Relaxed structures from a DFT study of these cases:
- MoO2Cl2 adsorbed on a full inhibitor layer of butyltrihydroxysilane (bound by Si(nBu)(OH)3 → SiC4H11O3* + ½ H2; 5.2 per nm²) on bare Mo(110)
- the reaction [C4H11O3Si]H* + MoO2Cl2 → [C4H11O3Si]MoO2Cl* + HCl at a full inhibitor layer of butyltrihydroxysilane (bound by Si(nBu)(OH)3 → SiC4H11O3* + ½ H2; 5.2 per nm²) on bare Mo(110)
- the reaction MoO2Cl2 → MoO2Cl* + Cl* at a full inhibitor layer of butyltrihydroxysilane (bound by Si(nBu)(OH)3 → SiC4H11O3* + ½ H2; 5.2 per nm²) on bare Mo(110)
- MoO2Cl2 adsorbed on a full inhibitor layer of butyltrihydroxysilane (bound by Si(nBu)(OH)3 → SiC4H11O3* + ½ H2; 5.2 per nm²), less one molecule per cell, on bare Mo(110)
- the reaction [C4H10O3Si]H* + MoO2Cl2 → [C4H10O3Si]MoOCl2(OH)* at a full inhibitor layer of butyltrihydroxysilane (bound by Si(nBu)(OH)3 → SiC4H11O3* + ½ H2; 5.2 per nm²), less one molecule per cell, on bare Mo(110)
- the reaction MoO2Cl2 → MoO2Cl2* (between the inhibitors) at a full inhibitor layer of butyltrihydroxysilane (bound by Si(nBu)(OH)3 → SiC4H11O3* + ½ H2; 5.2 per nm²), less one molecule per cell, on bare Mo(110)

They can include metastable forms and reference structures, such as a clean host or a free molecule. Learned potentials proposed many of the starting structures, and made any amorphous part.

A slab (C32ClH87Mo89O26Si8), relaxed in r2SCAN+rVV10 with the first 44 atoms held:
243
Lattice="12.9631 0 0 -6.1003 11.8623 0 0 0 32.5" pbc="T T F"
Mo 6.482 0 6
Mo 9.15 0.539 6
Mo 11.819 1.078 6
Mo 1.525 1.618 6
Mo 4.194 2.157 6
Mo 6.863 2.696 6
Mo 9.532 3.235 6
Mo -0.762 3.774 6
Mo 1.906 4.314 6
Mo 4.575 4.853 6
Mo 7.244 5.392 6
Mo -3.05 5.931 6
Mo -0.381 6.47 6
Mo 2.288 7.01 6
Mo 4.957 7.549 6
Mo 7.625 8.088 6
Mo -2.669 8.627 6
Mo 0 9.166 6
Mo 2.669 9.706 6
Mo 5.338 10.245 6
Mo -4.957 10.784 6
Mo -2.288 11.323 6
Mo 0 0 8.223
Mo 2.669 0.539 8.223
Mo 5.338 1.078 8.223
Mo 8.007 1.618 8.223
Mo 10.676 2.157 8.223
Mo 0.381 2.696 8.223
Mo 3.05 3.235 8.223
Mo 5.719 3.774 8.223
Mo 8.388 4.314 8.223
Mo -1.906 4.853 8.223
Mo 0.763 5.392 8.223
Mo 3.431 5.931 8.223
Mo 6.1 6.47 8.223
Mo 8.769 7.01 8.223
Mo -1.525 7.549 8.223
Mo 1.144 8.088 8.223
Mo 3.813 8.627 8.223
Mo 6.482 9.166 8.223
Mo -3.813 9.706 8.223
Mo -1.144 10.245 8.223
Mo 1.525 10.784 8.223
Mo 4.194 11.323 8.223
Mo 9.142 0.533 10.441
Mo 1.521 1.616 10.444
Mo 4.19 2.163 10.441
Mo 6.861 2.699 10.429
Mo -0.753 3.768 10.441
Mo 1.918 4.338 10.435
Mo 2.298 7.022 10.429
Mo 7.606 8.07 10.436
Mo -2.287 11.325 10.42
Mo 11.81 1.065 10.45
Mo 9.53 3.223 10.463
Mo 4.597 4.871 10.465
Mo 7.26 5.395 10.472
Mo -3.037 5.933 10.452
Mo -0.381 6.486 10.46
Mo 4.956 7.554 10.456
Mo -2.687 8.625 10.454
Mo -0.008 9.159 10.451
Mo 2.669 9.711 10.468
Mo 5.331 10.24 10.467
Mo -4.96 10.776 10.462
Mo 0.375 11.854 10.464
Mo 3.023 3.256 12.549
Mo -3.844 9.684 12.537
Mo 0.005 0.005 12.594
Mo 5.311 1.104 12.561
Mo 8.003 1.625 12.64
Mo 10.673 2.132 12.612
Mo 0.393 2.684 12.586
Mo 8.395 4.269 12.603
Mo -1.855 4.816 12.588
Mo 0.818 5.427 12.57
Mo 1.142 8.133 12.62
Mo 3.753 8.624 12.63
Mo 1.457 10.836 12.619
Mo 2.638 0.543 12.653
Mo 5.719 3.77 12.671
Mo 3.499 5.944 12.663
Mo 6.153 6.474 12.698
Mo 8.828 6.993 12.69
Mo -1.493 7.52 12.689
Mo 6.469 9.138 12.652
Mo -1.222 10.211 12.66
Mo 4.208 11.325 12.657
O 2.539 0.63 14.679
O 8.048 1.647 14.71
O -1.785 4.755 14.723
O 3.855 5.778 14.701
O 8.877 6.78 14.652
O -1.324 10.338 14.668
O 5.32 1.077 14.773
O 2.971 3.262 14.762
O 5.391 3.696 14.757
O 0.75 5.472 14.759
O 6.258 6.304 14.777
O -1.161 7.305 14.84
O 0.99 8.398 14.806
O 6.264 9.294 14.847
O 4.312 11.184 14.757
O 10.621 2.32 14.942
H 4.014 3.365 14.875
H 9.713 4.618 14.925
O 3.49 8.866 14.91
H 3.699 9.877 14.895
O 6.845 11.834 14.899
H 7.777 0.166 15.004
O 0.59 2.554 14.96
H 11.102 3.205 14.981
O 8.774 4.2 15.001
H 0.013 8.044 14.98
O 1.18 11.146 14.954
H 5.662 1.952 15.074
H -5.206 11.527 15.139
H -0.093 1.885 15.151
H 1.274 4.767 15.164
H 3.209 6.181 15.32
Si 2.131 2.003 15.395
Si -0.774 5.824 15.404
Si 5.707 10.745 15.439
Si -0.417 11.43 15.397
Si 9.056 2.596 15.502
H 6.794 8.731 15.495
Si 5.313 5.133 15.6
H -3.304 10.588 15.594
Si 2.207 8.533 15.877
H -2.175 8.094 15.992
O -4.135 10.234 15.953
Mo 7.94 6.194 16.091
O 2.406 7.017 16.477
O 6.715 4.944 16.63
O 7.659 8.068 16.698
O -2.531 8.329 16.875
H 3.244 4.86 17.037
Si -3.989 9.004 17.062
H 2.425 10.645 17.084
H -1.963 11.662 17.119
C 2.389 1.88 17.225
C 4.315 4.947 17.215
C -0.761 5.567 17.225
C -0.892 11.422 17.189
H 3.482 1.964 17.321
C 8.819 2.339 17.311
H 2.927 6.953 17.287
C 2.032 9.657 17.342
C 5.548 10.679 17.282
H 8.515 1.288 17.404
H -0.422 4.534 17.386
H 2.162 0.854 17.534
H 7.919 2.927 17.543
H -1.829 5.552 17.463
H 0.961 9.809 17.493
H -0.889 10.382 17.537
H 4.483 10.826 17.493
H 4.639 3.97 17.594
H 5.787 9.662 17.617
H 12.274 0.84 17.749
H 1.734 3.885 17.772
H 5.78 1.528 17.898
H 5.1 6.895 17.867
H -0.228 7.55 17.927
H -5.548 11.499 17.978
C 6.348 11.682 18.111
C 5.841 0.481 18.225
C 1.74 2.873 18.192
H 10.34 3.622 18.174
Cl 8.983 5.823 18.19
H 0.994 6.324 18.238
C -0.084 6.504 18.227
H 6.909 0.267 18.329
H 10.705 1.91 18.277
H 0.686 2.612 18.345
C 4.623 6.003 18.303
C 9.896 2.642 18.352
H 3.704 8.956 18.557
C 2.633 9.164 18.663
H 3.693 6.357 18.777
C -4.048 9.637 18.814
H -3.766 10.699 18.788
H 6.386 5.005 19.001
H 2.16 8.221 18.956
H 7.881 9.607 19.169
H 3.533 3.097 19.331
C 5.519 5.508 19.436
H -2.103 8.968 19.433
H 4.099 0.525 19.472
C 2.474 2.904 19.53
H 2.857 11.136 19.481
C 5.172 0.335 19.587
C -0.636 6.313 19.634
H -1.709 6.511 19.619
C 5.988 11.585 19.591
H 11.061 0.079 19.733
C 9.308 2.619 19.76
H 8.419 3.26 19.769
H 6.584 7.358 19.768
C -3.128 8.93 19.814
C 2.433 10.172 19.789
H -0.523 5.261 19.914
H -3.391 7.87 19.866
H 1.358 10.346 19.921
H 5.975 10.525 19.874
H -0.847 11.152 19.91
H 8.956 1.605 19.985
H 2.43 1.911 19.985
H 4.968 4.762 20.02
H 1.985 4.943 20.059
H 0.111 1.539 20.243
H 5.711 2.3 20.327
C 5.984 6.642 20.338
H 1.084 0.081 20.435
H -0.048 8.256 20.403
C 0.07 0.481 20.508
C 1.945 3.944 20.502
C 5.753 1.256 20.648
H 10.562 4.131 20.655
H 1.111 6.97 20.746
C 0.044 7.197 20.668
H 6.802 1.018 20.841
H 11.189 2.49 20.841
C 10.277 3.091 20.832
H 0.905 3.748 20.774
H 5.137 7.178 20.776
H 4.126 9.566 20.999
C 3.051 9.73 21.106
H 6.606 6.273 21.156
C -3.182 9.529 21.218
H -3.017 10.612 21.159
H 2.531 3.963 21.422
H 7.612 9.636 21.404
H 2.605 8.795 21.453
H 12.722 0.411 21.552
H 5.211 1.172 21.592
H -0.393 7.066 21.66
H 9.832 3.032 21.828
H -2.35 9.127 21.807
C -4.489 9.242 21.947
H 2.905 10.479 21.888
H 8.325 8.166 22.059
H -4.499 9.69 22.943

A slab (C32ClH87Mo89O26Si8, net moment 1.3 μB), relaxed in r2SCAN+rVV10 with the first 44 atoms held:
243
Lattice="12.9631 0 0 -6.1003 11.8623 0 0 0 32.5" pbc="T T F"
Mo 6.482 0 6
Mo 9.15 0.539 6
Mo 11.819 1.078 6
Mo 1.525 1.618 6
Mo 4.194 2.157 6
Mo 6.863 2.696 6
Mo 9.532 3.235 6
Mo -0.762 3.774 6
Mo 1.906 4.314 6
Mo 4.575 4.853 6
Mo 7.244 5.392 6
Mo -3.05 5.931 6
Mo -0.381 6.47 6
Mo 2.288 7.01 6
Mo 4.957 7.549 6
Mo 7.625 8.088 6
Mo -2.669 8.627 6
Mo 0 9.166 6
Mo 2.669 9.706 6
Mo 5.338 10.245 6
Mo -4.957 10.784 6
Mo -2.288 11.323 6
Mo 0 0 8.223
Mo 2.669 0.539 8.223
Mo 5.338 1.078 8.223
Mo 8.007 1.618 8.223
Mo 10.676 2.157 8.223
Mo 0.381 2.696 8.223
Mo 3.05 3.235 8.223
Mo 5.719 3.774 8.223
Mo 8.388 4.314 8.223
Mo -1.906 4.853 8.223
Mo 0.763 5.392 8.223
Mo 3.431 5.931 8.223
Mo 6.1 6.47 8.223
Mo 8.769 7.01 8.223
Mo -1.525 7.549 8.223
Mo 1.144 8.088 8.223
Mo 3.813 8.627 8.223
Mo 6.482 9.166 8.223
Mo -3.813 9.706 8.223
Mo -1.144 10.245 8.223
Mo 1.525 10.784 8.223
Mo 4.194 11.323 8.223
Mo 9.142 0.533 10.442
Mo 1.521 1.616 10.443
Mo 4.19 2.163 10.442
Mo 6.861 2.697 10.428
Mo -0.753 3.767 10.441
Mo 1.917 4.338 10.435
Mo 2.298 7.022 10.428
Mo 7.606 8.071 10.431
Mo -2.287 11.325 10.421
Mo 11.81 1.065 10.45
Mo 9.53 3.224 10.464
Mo 4.596 4.87 10.465
Mo 7.26 5.396 10.48
Mo -3.034 5.932 10.45
Mo -0.38 6.487 10.46
Mo 4.959 7.55 10.458
Mo -2.688 8.623 10.457
Mo -0.007 9.159 10.45
Mo 2.67 9.711 10.467
Mo 5.33 10.239 10.467
Mo -4.96 10.776 10.462
Mo 0.375 11.854 10.465
Mo 3.022 3.254 12.548
Mo -3.844 9.683 12.537
Mo 0.002 0.005 12.591
Mo 5.309 1.104 12.561
Mo 8.002 1.626 12.642
Mo 10.671 2.132 12.612
Mo 0.394 2.683 12.586
Mo 8.392 4.269 12.6
Mo -1.85 4.815 12.586
Mo 0.821 5.428 12.569
Mo 1.143 8.134 12.62
Mo 3.753 8.624 12.63
Mo 6.467 9.137 12.648
Mo 1.458 10.838 12.619
Mo 2.639 0.541 12.654
Mo 5.718 3.77 12.672
Mo 3.499 5.944 12.663
Mo 6.154 6.478 12.695
Mo 8.828 6.991 12.698
Mo -1.49 7.521 12.687
Mo -1.221 10.209 12.661
Mo 4.208 11.326 12.657
O 8.888 6.786 14.642
O 2.533 0.621 14.683
O 8.045 1.656 14.713
O 5.385 3.704 14.748
O -1.777 4.752 14.724
O 3.848 5.772 14.698
O -1.323 10.335 14.668
O 5.317 1.077 14.777
O 2.971 3.256 14.761
O 0.757 5.47 14.757
O 6.244 6.332 14.811
O -1.158 7.303 14.842
O 0.991 8.4 14.807
O 6.257 9.296 14.841
O 4.312 11.186 14.759
O 10.623 2.317 14.944
H 4.015 3.366 14.871
H 9.738 4.613 14.931
O 3.491 8.868 14.911
H 3.699 9.878 14.895
O 6.843 11.835 14.897
H 7.775 0.17 15.006
O 0.591 2.551 14.962
H 11.108 3.2 14.982
O 8.792 4.207 15.03
H 0.015 8.045 14.981
O 1.18 11.15 14.958
H 5.673 1.945 15.076
H -5.206 11.536 15.132
H -0.092 1.882 15.15
H 1.283 4.765 15.16
H 3.208 6.186 15.316
Si 2.132 1.999 15.396
Si -0.766 5.823 15.404
Si 5.706 10.746 15.439
Si -0.419 11.428 15.398
Si 9.06 2.594 15.511
H 6.773 8.718 15.478
Si 5.311 5.135 15.606
H -3.317 10.572 15.599
Si 2.208 8.536 15.878
H -2.176 8.081 15.995
O -4.147 10.212 15.954
Mo 7.941 6.179 16.085
O 2.407 7.02 16.478
O 6.713 4.911 16.617
O 7.656 8.038 16.708
O -2.534 8.314 16.879
H 3.235 4.864 17.036
Si -3.995 8.983 17.063
H 2.428 10.646 17.087
H -1.966 11.654 17.12
C 2.39 1.875 17.226
C 4.306 4.946 17.215
C -0.751 5.562 17.224
C -0.895 11.416 17.19
H 3.483 1.958 17.322
C 8.828 2.32 17.319
H 2.93 6.955 17.286
C 2.034 9.658 17.343
C 5.552 10.673 17.282
H 8.53 1.266 17.404
H -0.409 4.531 17.384
H 2.163 0.849 17.534
H -1.819 5.544 17.463
H 0.963 9.811 17.494
H -0.89 10.375 17.537
H 4.487 10.819 17.496
H 7.925 2.901 17.555
H 4.625 3.967 17.593
H 5.791 9.655 17.614
H 12.282 0.832 17.753
H 1.736 3.879 17.775
H 5.773 1.523 17.901
H 5.093 6.892 17.871
H -0.221 7.546 17.928
H -5.543 11.489 17.98
C 6.354 11.674 18.113
C 5.837 0.475 18.227
C 1.741 2.868 18.194
H 10.353 3.601 18.18
Cl 8.987 5.791 18.18
H 1.001 6.32 18.241
C -0.077 6.5 18.228
H 6.905 0.263 18.33
H 10.712 1.889 18.287
H 0.687 2.606 18.346
C 4.619 5.998 18.305
C 9.905 2.623 18.36
H 3.704 8.953 18.559
C 2.634 9.163 18.664
H 3.69 6.35 18.786
C -4.056 9.616 18.815
H -3.772 10.677 18.789
H 6.384 4.995 18.989
H 2.16 8.22 18.956
H 7.872 9.588 19.169
H 3.534 3.091 19.333
C 5.522 5.499 19.432
H -2.113 8.941 19.434
H 4.095 0.515 19.475
C 2.474 2.898 19.532
H 2.86 11.134 19.484
C 5.168 0.327 19.589
C -0.632 6.309 19.634
H -1.706 6.505 19.615
C 5.993 11.576 19.593
H 11.066 0.07 19.734
C 9.317 2.605 19.769
H 8.425 3.241 19.774
H 6.593 7.346 19.762
C -3.138 8.907 19.815
C 2.435 10.17 19.792
H -0.52 5.257 19.914
H -3.404 7.847 19.869
H 1.36 10.345 19.924
H 5.98 10.516 19.875
H -0.848 11.144 19.911
H 8.97 1.59 19.999
H 2.43 1.905 19.988
H 4.973 4.752 20.017
H 1.986 4.937 20.059
H 0.116 1.529 20.246
H 5.705 2.293 20.33
C 5.994 6.63 20.333
H 1.088 0.07 20.438
H -0.049 8.251 20.405
C 0.075 0.471 20.51
C 1.945 3.939 20.503
C 5.75 1.248 20.65
H 10.56 4.128 20.657
C 0.044 7.193 20.67
H 6.8 1.012 20.841
H 11.202 2.494 20.845
C 10.285 3.087 20.838
H 0.905 3.743 20.775
H 1.111 6.967 20.75
H 5.151 7.168 20.777
H 4.127 9.561 21.001
H 6.62 6.258 21.147
C 3.053 9.726 21.108
C -3.189 9.509 21.219
H -3.023 10.591 21.157
H 2.532 3.959 21.424
H 7.605 9.619 21.407
H 2.607 8.79 21.453
H 12.726 0.4 21.554
H 5.21 1.162 21.595
H -0.395 7.061 21.661
H 9.843 3.026 21.835
H -2.358 9.106 21.808
H 2.907 10.473 21.89
C -4.496 9.226 21.95
H 8.317 8.15 22.066
H -4.505 9.676 22.944

A slab (C28Cl2H77Mo89O23Si7), relaxed in r2SCAN+rVV10 with the first 44 atoms held:
226
Lattice="12.9631 0 0 -6.1003 11.8623 0 0 0 32.5" pbc="T T F"
Mo 6.482 0 6
Mo 9.15 0.539 6
Mo 11.819 1.078 6
Mo 1.525 1.618 6
Mo 4.194 2.157 6
Mo 6.863 2.696 6
Mo 9.532 3.235 6
Mo -0.762 3.774 6
Mo 1.906 4.314 6
Mo 4.575 4.853 6
Mo 7.244 5.392 6
Mo -3.05 5.931 6
Mo -0.381 6.47 6
Mo 2.288 7.01 6
Mo 4.957 7.549 6
Mo 7.625 8.088 6
Mo -2.669 8.627 6
Mo 0 9.166 6
Mo 2.669 9.706 6
Mo 5.338 10.245 6
Mo -4.957 10.784 6
Mo -2.288 11.323 6
Mo 0 0 8.223
Mo 2.669 0.539 8.223
Mo 5.338 1.078 8.223
Mo 8.007 1.618 8.223
Mo 10.676 2.157 8.223
Mo 0.381 2.696 8.223
Mo 3.05 3.235 8.223
Mo 5.719 3.774 8.223
Mo 8.388 4.314 8.223
Mo -1.906 4.853 8.223
Mo 0.763 5.392 8.223
Mo 3.431 5.931 8.223
Mo 6.1 6.47 8.223
Mo 8.769 7.01 8.223
Mo -1.525 7.549 8.223
Mo 1.144 8.088 8.223
Mo 3.813 8.627 8.223
Mo 6.482 9.166 8.223
Mo -3.813 9.706 8.223
Mo -1.144 10.245 8.223
Mo 1.525 10.784 8.223
Mo 4.194 11.323 8.223
Mo 9.15 0.545 10.447
Mo 6.866 2.695 10.444
Mo 1.913 4.314 10.443
Mo 7.242 5.386 10.449
Mo 4.956 7.547 10.434
Mo 7.62 8.08 10.434
Mo -2.677 8.631 10.436
Mo 2.689 9.72 10.447
Mo 5.344 10.253 10.439
Mo -4.959 10.789 10.448
Mo -2.291 11.323 10.445
Mo 11.806 1.073 10.453
Mo 1.521 1.614 10.457
Mo 4.202 2.155 10.454
Mo 9.533 3.229 10.467
Mo -0.756 3.77 10.475
Mo 4.577 4.855 10.456
Mo 9.915 5.924 10.455
Mo -0.399 6.465 10.484
Mo 2.263 7.007 10.478
Mo -0.006 9.157 10.458
Mo 0.385 11.861 10.467
Mo 5.366 1.08 12.602
Mo 10.674 2.159 12.639
Mo 0.415 2.661 12.589
Mo 3.067 3.197 12.576
Mo 8.391 4.311 12.606
Mo -1.921 4.827 12.65
Mo 3.473 5.915 12.628
Mo 6.095 6.494 12.618
Mo 8.769 7.024 12.589
Mo -1.571 7.58 12.646
Mo 1.226 8.096 12.632
Mo 3.756 8.655 12.557
Mo 6.426 9.169 12.587
Mo -3.837 9.703 12.572
Mo -1.159 10.228 12.641
Mo 1.508 10.799 12.608
Mo 6.831 11.851 12.598
Mo 2.659 0.502 12.654
Mo 8.015 1.634 12.682
Mo 5.716 3.791 12.677
Mo 0.861 5.306 12.668
Mo 4.182 11.33 12.683
O 0.018 6.985 13.997
H 2.535 8.366 13.964
O -1.11 10.267 14.743
O 2.565 0.387 14.803
O 8.063 1.749 14.796
O 3.17 3.049 14.816
O 5.544 3.88 14.765
O -1.679 5.071 14.805
O 6.139 6.562 14.796
O 8.576 7.065 14.839
O 6.091 9.169 14.848
O 4.148 11.129 14.752
O 5.585 0.985 14.86
O 10.623 2.521 14.938
H 4.175 3.192 14.945
O 8.602 4.312 14.867
O 0.975 4.968 14.95
O 3.68 5.833 14.924
O -3.971 9.721 14.853
O 1.396 10.885 14.876
O 6.718 11.665 14.896
H 6.36 1.594 14.994
H 11.106 3.392 15.003
H 7.574 6.835 14.98
H 9.236 5.031 15.052
H 5.874 8.228 15.083
H -3.502 10.577 15.054
H -5.319 11.417 15.082
O 0.769 2.371 15.167
H 0.845 4.017 15.161
H 2.885 5.354 15.22
Si -0.39 5.944 15.235
H -1.518 8.879 15.156
H 2.263 11.232 15.173
H 0.06 1.712 15.278
O -2.021 7.997 15.27
Si 5.232 5.347 15.396
Si 5.502 10.619 15.431
Si -0.118 11.319 15.433
Si 2.333 1.806 15.507
Si 9.047 2.804 15.467
Si -3.595 8.283 15.596
H 0.634 8.461 16.302
H 1.853 7.235 16.481
C 0.94 7.628 16.948
C -0.154 6.552 16.958
C 5.425 5.242 17.237
H 11.642 0.996 17.297
C 2.69 1.851 17.323
C 9.062 2.942 17.312
H 9.799 4.994 17.313
C 5.431 10.683 17.281
C -0.324 11.381 17.266
H 3.784 1.783 17.406
H 6.501 5.061 17.388
H -1.072 6.94 17.401
C -4.069 8.357 17.377
H 7.796 8.41 17.41
H -1.411 11.475 17.394
H 6.256 1.621 17.461
H 2.493 4.013 17.46
H -3.541 10.453 17.507
H 8.034 3.126 17.642
H 4.93 4.339 17.614
H 0.171 5.706 17.579
H 5.377 7.38 17.583
H 2.117 10.019 17.609
H 4.382 10.547 17.557
H -1.937 3.799 17.655
H 5.969 9.848 17.742
H -0.06 10.429 17.735
H 0.16 0.199 17.795
H 2.305 0.963 17.837
H 9.35 1.984 17.759
C 12.029 0.146 17.876
C 9.975 4.053 17.851
H -3.804 7.413 17.866
H 3.295 8.739 17.871
H 7.545 0.548 17.967
C 6.457 0.68 17.992
C 2.204 3.121 18.035
H 3.902 6.552 18.028
H 1.107 3.128 18.066
C 4.995 6.462 18.051
C -3.464 9.551 18.13
C 1.275 8.157 18.332
C 2.386 9.191 18.273
H -2.393 9.379 18.287
H 0.374 8.578 18.792
H 1.571 7.33 18.985
C 11.623 0.318 19.337
C 9.779 4.298 19.344
H 2.629 9.609 19.253
H 7.779 10.075 19.306
H 10.529 0.379 19.396
C 5.998 0.815 19.439
H -0.942 2.449 19.42
H 3.847 3.279 19.409
H -2.313 6.289 19.42
H 4.906 0.921 19.453
C 2.751 3.254 19.453
H 8.746 4.624 19.514
H 6.568 6.346 19.5
C 5.472 6.413 19.498
C -4.127 9.836 19.477
H 6.426 2.934 19.649
H 2.495 5.401 19.634
H -1.176 4.995 19.783
H 9.882 3.347 19.878
C -2.212 5.32 19.915
H 5.35 8.548 19.865
H -3.67 10.733 19.907
H 5.799 11.28 19.898
H 0.384 1.443 20.003
C -0.704 1.54 19.98
H 2.499 2.35 20.02
H 5.113 5.486 19.961
H 0.113 11.746 19.97
H 8.465 7.783 20.096
H 7.73 1.876 20.193
C 6.644 1.989 20.158
C 2.23 4.488 20.173
H 1.141 4.464 20.259
C 5.02 7.61 20.322
H 3.931 7.645 20.402
C -4.012 8.688 20.469
H -2.963 8.457 20.666
O -0.557 9.457 20.932
H 11.916 1.683 21.006
H -2.377 5.479 20.981
H 6.288 2.073 21.186
H 2.637 4.577 21.181
H 5.423 7.574 21.335
H -4.484 8.943 21.419
O 1.506 7.666 21.556
Cl 2.257 10.839 21.869
Mo 0.747 9.123 21.97
Cl 0.041 9.06 24.129

A slab (C28Cl2H77Mo89O23Si7), relaxed in r2SCAN+rVV10 with the first 44 atoms held:
226
Lattice="12.9631 0 0 -6.1003 11.8623 0 0 0 32.5" pbc="T T F"
Mo 6.482 0 6
Mo 9.15 0.539 6
Mo 11.819 1.078 6
Mo 1.525 1.618 6
Mo 4.194 2.157 6
Mo 6.863 2.696 6
Mo 9.532 3.235 6
Mo -0.762 3.774 6
Mo 1.906 4.314 6
Mo 4.575 4.853 6
Mo 7.244 5.392 6
Mo -3.05 5.931 6
Mo -0.381 6.47 6
Mo 2.288 7.01 6
Mo 4.957 7.549 6
Mo 7.625 8.088 6
Mo -2.669 8.627 6
Mo 0 9.166 6
Mo 2.669 9.706 6
Mo 5.338 10.245 6
Mo -4.957 10.784 6
Mo -2.288 11.323 6
Mo 0 0 8.223
Mo 2.669 0.539 8.223
Mo 5.338 1.078 8.223
Mo 8.007 1.618 8.223
Mo 10.676 2.157 8.223
Mo 0.381 2.696 8.223
Mo 3.05 3.235 8.223
Mo 5.719 3.774 8.223
Mo 8.388 4.314 8.223
Mo -1.906 4.853 8.223
Mo 0.763 5.392 8.223
Mo 3.431 5.931 8.223
Mo 6.1 6.47 8.223
Mo 8.769 7.01 8.223
Mo -1.525 7.549 8.223
Mo 1.144 8.088 8.223
Mo 3.813 8.627 8.223
Mo 6.482 9.166 8.223
Mo -3.813 9.706 8.223
Mo -1.144 10.245 8.223
Mo 1.525 10.784 8.223
Mo 4.194 11.323 8.223
Mo 4.204 2.159 10.443
Mo 6.869 2.695 10.445
Mo 1.909 4.304 10.448
Mo 7.244 5.392 10.441
Mo 4.953 7.543 10.434
Mo 7.621 8.084 10.437
Mo -2.679 8.634 10.442
Mo 5.342 10.254 10.44
Mo -4.964 10.783 10.446
Mo -2.289 11.32 10.441
Mo 6.49 0 10.467
Mo 9.154 0.547 10.451
Mo 11.808 1.076 10.456
Mo 1.524 1.619 10.454
Mo 9.534 3.233 10.465
Mo -0.762 3.771 10.468
Mo 4.571 4.849 10.457
Mo -3.044 5.932 10.46
Mo -0.397 6.461 10.482
Mo 2.261 7.004 10.481
Mo -0.008 9.152 10.463
Mo 2.69 9.721 10.45
Mo 2.692 0.513 12.565
Mo 5.385 1.085 12.605
Mo 10.67 2.169 12.645
Mo 0.423 2.643 12.6
Mo 3.069 3.2 12.642
Mo 5.717 3.785 12.612
Mo 8.386 4.319 12.601
Mo -1.922 4.832 12.647
Mo 3.464 5.897 12.615
Mo 6.085 6.478 12.624
Mo 8.753 7.027 12.584
Mo 1.223 8.092 12.625
Mo 3.754 8.653 12.561
Mo 6.425 9.15 12.574
Mo -3.856 9.72 12.617
Mo -1.158 10.239 12.637
Mo 1.523 10.804 12.611
Mo 6.832 11.827 12.605
Mo 8.027 1.641 12.682
Mo 0.834 5.299 12.661
Mo -1.602 7.622 12.687
Mo 4.191 11.331 12.698
O 0.021 6.977 13.978
H 2.531 8.356 13.957
O -1.092 10.307 14.732
O 2.707 0.446 14.788
O 8.071 1.775 14.817
O 3.109 3.034 14.805
O 8.554 4.33 14.839
O -1.693 5.097 14.799
O 6.091 6.508 14.838
O 8.579 7.056 14.829
O 5.997 9.065 14.791
O -4.05 9.8 14.798
O 4.177 11.124 14.797
O 5.654 1.009 14.852
O 5.502 3.872 14.859
O 3.597 5.813 14.906
H -5.328 10.87 14.941
O 1.421 10.889 14.88
O 6.827 11.46 14.875
H 6.487 1.563 14.968
O 0.657 2.294 14.96
O 10.609 2.563 14.959
H 4.669 3.307 14.959
H 11.086 3.441 15.008
O 0.944 4.965 14.986
H 7.606 6.84 15.002
H 9.095 5.111 15.058
O -2.066 8.045 15.099
H 5.838 8.119 15.06
H -1.545 8.925 15.075
H -3.493 11.358 15.066
H -0.048 1.663 15.185
H 0.781 4.017 15.153
H 2.811 5.297 15.176
Si -0.41 5.969 15.234
H 2.301 11.194 15.184
Si 5.522 10.534 15.425
Si -0.09 11.34 15.429
Si 2.232 1.873 15.458
Si 9.036 2.853 15.485
Si 5.118 5.384 15.461
Si -3.638 8.392 15.488
H 1.779 7.333 16.186
H 0.57 8.574 16.179
C 0.946 7.736 16.777
C -0.161 6.679 16.92
H 3.247 9.014 17.039
H 9.742 5.146 17.119
C 2.196 1.786 17.304
C 9.038 3.097 17.324
C 5.127 5.235 17.304
C -3.998 8.355 17.303
C 5.692 10.503 17.267
C -0.354 11.415 17.257
H -1.451 11.466 17.325
H -1.064 7.11 17.356
H 7.873 8.262 17.4
H 2.083 10.26 17.447
H 11.68 0.794 17.536
H 6.115 1.676 17.458
H -1.971 3.999 17.535
H 6.772 10.422 17.459
H 1.695 0.858 17.615
H 0.452 3.032 17.606
H 8.003 3.295 17.627
H 1.959 3.923 17.612
H 4.312 4.549 17.581
H 6.05 4.711 17.587
H 0.171 5.878 17.593
H -3.779 10.485 17.645
H 3.226 1.705 17.675
C 9.948 4.267 17.744
H -3.592 7.424 17.716
H 5.249 9.603 17.702
H 9.34 2.184 17.844
H 4.144 7.113 17.753
C 2.552 9.345 17.815
H -0.081 10.478 17.752
H 4.066 11.816 17.801
H 5.891 7.16 17.894
C 6.327 0.75 18.012
C 1.494 2.987 17.951
C 5.146 11.745 17.975
H 7.42 0.673 18.065
C 5.01 6.537 18.098
C 1.516 8.264 18.084
C -3.512 9.539 18.138
H -2.417 9.527 18.19
H 1.964 7.438 18.65
H 0.711 8.655 18.714
H 3.122 9.6 18.709
H 8.118 6.012 18.914
C 9.826 4.694 19.207
H 4.664 0.889 19.36
C 5.758 0.869 19.422
H -2.393 5.475 19.399
C 1.504 2.95 19.474
H 7.696 4.417 19.538
H 7.788 9.571 19.492
C 5.419 11.731 19.475
H 5.947 3.014 19.635
C 8.444 5.21 19.583
C 4.899 6.308 19.603
C -4.081 9.539 19.552
H 6.503 11.673 19.637
H -0.276 4.156 19.75
H 1.049 2.01 19.809
H 11.369 2.007 19.773
H 2.542 2.929 19.826
H 1.231 5.08 19.786
H 3.958 5.789 19.821
H 10.088 3.856 19.86
H 5.703 5.635 19.916
H 4.998 10.815 19.905
H -3.81 11.659 19.924
H -3.83 8.589 20.036
H -0.088 11.829 19.986
H 9.865 1.13 20.078
C 0.767 4.135 20.08
C 10.952 1.085 20.188
C 6.252 2.103 20.159
H 7.344 2.11 20.231
H 5.898 8.134 20.2
H 4.131 8.256 20.175
C 4.969 7.596 20.408
C -3.569 10.7 20.392
H -2.483 10.648 20.503
H 8.434 5.606 20.6
Cl -1.057 7.915 20.752
H 5.853 2.158 21.173
H 0.773 4.105 21.17
H 11.173 1.07 21.256
Cl 1.832 10.149 21.28
O 1.991 6.879 21.421
H -4.005 10.697 21.392
H 4.927 7.396 21.479
Mo 0.935 8.123 21.882
O 0.646 8.096 23.542
